Crystal, System, Functional, Remark, Result
parallel-plate capacitor of wurtzite-type Al0.67Sc0.33N(0001) with both Pt(111) plates grounded, "8 cation planes thick, ordered alloy with zigzag chains of the rarer cation, fcc Pt strained to fit the film, abrupt single-domain model, with Ga in place of all the outermost cations at its top interface, polarized toward the top interface", LDA on r2SCAN+rVV10 geometries, not checked against measurements, shift of the top interface's electron barrier from the stoichiometric interface's 0.04 eV
a shorted capacitor of polar (Pca21) Hf0.5Zr0.5O2 (001) between Ta-ended TaN(111) electrodes, "8 cation planes thick, ordered alloy, rock-salt TaN strained to fit the film, abrupt single-domain model, polarization counted from cubic fluorite, with 1/2 O removed and 1/2 N added for each outermost cation at its top interface, polarized toward the top interface", LDA on r2SCAN+rVV10 geometries, "not checked against measurements; an electrode reconstructed; a band edge is near the Fermi level in r2SCAN+rVV10, so carriers may spill into the film; electrons in the film probably pin an interface's barrier; an electrode reconstructed in the reference capacitor", shift of the top interface's electron barrier from the stoichiometric interface's -1.37 eV
"short-circuited Rh/o-Hf0.5Zr0.5O2/Rh heterostructure (polar Pca2_1 phase, all layers (111)-oriented)", "6 cation planes thick, ordered alloy, fcc Rh strained to fit the film, abrupt single-domain model, polarization counted from cubic fluorite, with 1 O removed for each outermost cation at its top interface, polarized toward the top interface", RPBE on r2SCAN+rVV10 geometries, not checked against measurements, shift of the top interface's electron barrier from the stoichiometric interface's -0.72 eV
(0001)-oriented wurtzite-type Al0.67Sc0.33N between Ru(0001) electrodes at zero bias, "8 cation planes thick, ordered alloy with zigzag chains of the rarer cation, hcp Ru strained to fit the film, abrupt single-domain model, with 2/3 N added for each outermost cation at its top interface, polarized away from the top interface", TASK on r2SCAN+rVV10 geometries, not checked against measurements, shift of the top interface's electron barrier from the stoichiometric interface's 1.09 eV
short-circuited W(110)/HfO2(001)/W(110) capacitor with a polar Pca2_1 film, "8 cation planes thick, bcc W strained to fit the film, abrupt single-domain model, polarization counted from cubic fluorite, with 1/2 O added and 1/2 H added for each outermost cation at its top interface, polarized away from the top interface", LDA on r2SCAN+rVV10 geometries, not checked against measurements, shift of the top interface's electron barrier from the stoichiometric interface's 0.15 eV
a shorted capacitor of wurtzite AlN (0001) between Ru(0001) electrodes, "8 cation planes thick, hcp Ru strained to fit the film, abrupt single-domain model, with 2/3 N added for each outermost cation at its top interface, polarized away from the top interface", TASK on r2SCAN+rVV10 geometries, not checked against measurements; sensitive to the k-mesh in the reference capacitor, shift of the top interface's electron barrier from the stoichiometric interface's -1.32 eV
a shorted capacitor of polar (Pca21) Hf0.5Zr0.5O2 (111) between Ir(111) electrodes, "6 cation planes thick, ordered alloy, fcc Ir strained to fit the film, abrupt single-domain model, polarization counted from cubic fluorite, with 1/2 O added for each outermost cation at its top interface, polarized toward the top interface", LDA on r2SCAN+rVV10 geometries, not checked against measurements, shift of the top interface's electron barrier from the stoichiometric interface's 0.31 eV
"shorted BaTiO3-based FeCAP (P4mm phase, (001) orientation) with Pt(001) electrodes", "17 cation planes thick, ending in TiO2, fcc Pt strained to fit the film, abrupt single-domain model, with Hf in place of all the outermost cations at its top interface, polarized toward the top interface, reached by spontaneous reversal from the opposite polarity", RPBE on r2SCAN+rVV10 geometries, "not checked against measurements; carriers spilled into the film in r2SCAN+rVV10, so barriers and fields reflect a pinned band edge, not the interface in the reference capacitor", shift of the top interface's electron barrier from the stoichiometric interface's (with the stoichiometric capacitor polarized the opposite way) 0.17 eV
orthorhombic (Pca2_1) Hf0.5Zr0.5O2(001) ferroelectric capacitor with O-terminated IrO2(100) electrodes at zero bias, "8 cation planes thick, ordered alloy, rutile IrO2 strained to fit the film, abrupt single-domain model, polarization counted from cubic fluorite, with 1 O added for each outermost cation at its top interface, polarized toward the top interface", TASK on r2SCAN+rVV10 geometries, "not checked against measurements; carriers spilled into the film in r2SCAN+rVV10, so barriers and fields reflect a pinned band edge, not the interface; the reference film became distorted at an interface", shift of the top interface's electron barrier from the stoichiometric interface's 3.59 eV
tetragonal PbTiO3(001) film (space group P4mm) between two short-circuited RuO2-terminated SrRuO3(001) electrodes, "film of 17 cation layers ending in PbO, SrRuO3 (cubic perovskite) electrodes matched to the film's in-plane lattice, ideal abrupt monodomain model, Ca substituted for every terminal cation at the top interface, polarized away from the bottom interface", PBEsol on r2SCAN+rVV10 geometries, "not checked against measurements; sensitive to spin; a band edge is near the Fermi level in r2SCAN+rVV10, so carriers may spill into the film; a band edge is near the Fermi level in r2SCAN+rVV10, so carriers may spill into the film in the reference capacitor", shift of the top interface's electron barrier from the stoichiometric interface's -0.01 eV
short-circuited W(110)/Hf0.5Zr0.5O2(001)/W(110) capacitor with a polar Pca2_1 film, "8 cation layers thick, ordered alloy, bcc W strained to match the film, abrupt single-domain model, polarization referenced to cubic fluorite, top interface with all outermost cations replaced by Sc and 1/2 O removed per outermost cation, polarization pointing away from that interface", PBEsol on r2SCAN+rVV10 geometries, not checked against measurements, shift of the top interface's electron barrier from the stoichiometric interface's 0.81 eV
a shorted capacitor of polar (Pca21) Hf0.5Zr0.5O2 (001) between Mo(110) electrodes, "8 cation planes thick, ordered alloy, bcc Mo strained to fit the film, abrupt single-domain model, polarization counted from cubic fluorite, with Mo in place of all the outermost cations and 1 O added for each outermost cation at its top interface, polarized toward the top interface", LDA on r2SCAN+rVV10 geometries, not checked against measurements, shift of the top interface's electron barrier from the stoichiometric interface's 0.74 eV